Q: What does r2SCAN give for Si self-diffusion along the Σ19 (331)[1-10] symmetric tilt grain boundary in diamond-cubic Si (q = 0) (remark: not checked against measurements; not relaxed in its magnetic state)?
A: The vacancy formation energy E_v^f (Si) is 2.91 eV.